clean GaP(110), reaction P2(g) → P2* (adsorption of a growth species), 1.25 nm² cell / r²SCAN+rVV10 / shortest bond from the adsorbed P to the surface's P: 2.27 Å / shortest bond from the adsorbed P to the surface's Ga: 2.40 Å